Calculated properties

## cubic ordered ZnSe0.25S0.75 (P-43m), Re-for-Zn substitution, ordered phase of the alloy
r²SCAN results
nearest-neighbor Re-S distance (charge state +2): 2.27 angstrom
Re dopant offset from the lattice site at q = +2: 0.04 angstrom
nearest-neighbor Re-S distance (charge state +1): 2.31 angstrom
Re dopant offset from the lattice site at q = +1: 0.01 angstrom
nearest-neighbor Re-S distance (charge state -1): 2.38 angstrom
Re dopant offset from the lattice site at q = -1: 0.56 angstrom